[B3LYP-D4/C-PCM] oxidative attack by aqueous peroxyacetic acid on the Ge–H bond of the Ge model cluster GeH(GeH₃)₂-H, 3 further explicit waters, etchant at 1 mol/L, one-step oxidation (remark: this method missed its lab check; B3LYP-D4 and ωB97M-V disagree, so the saddle may be misplaced; ωB97M-V's barriers for Ge and SiGe are far above those from measured etch rates): ΔG(lower → upper point) at T = 25 °C using the barrier-determining pair from ωB97M-V = 86.6 kJ mol⁻¹
[HSE06 on r2SCAN geometries] a-GaZnO (Ga:Zn = 2:1), H that isn't a hydroxyl's at interstitial H (charge 0; with a neutral H atom or a hole on O) (remark: a learned potential made the glass; such forms are almost never the stable ones; some sites aren't minima in HSE06): average isotropic ¹H HFCC for 4 sites = 891 MHz, ¹H hyperfine Fermi contact term (minimum over 4 sites) = 524 MHz, maximum isotropic hfc constant for ¹H (4 sites) = 1041 MHz, spread (1 s.d.) of the isotropic hyperfine constant a_iso of ¹H among 4 sites = 246 MHz